First-principles data

Crystal & System & Method & Remark & ε$_{11}$^S (static, ⊥ c) & κ$_{33}$ (static, fixed strain) \\
\hline
Ca-Ge co-doped wurtzite GaN with 25% Ca and 25% Ge on the cation sites & fully relaxed Ga$_{24}$Ca$_{12}$Ge$_{12}$N$_{48}$ supercell, one special quasi-random structure & PBEsol & not checked against measurements & 12.29 & 12.91 \\